Calculated properties

DFT (r2SCAN) gives GdAu (Cmcm) a principal EFG component Vzz at the Au site of 19.0 ×10²¹ V/m² and an EFG asymmetry (Au) of 0.15.

DFT (r2SCAN) predicts that Y2Au4Zn5 (Fmmm) has a principal EFG component Vzz at the Au site of -8.97 ×10²¹ V/m², an EFG asymmetry (Au) of 0.25, a magnitude of the Au quadrupole coupling constant of 119 MHz and a max. NQR freq. (Au) of 59.9 MHz.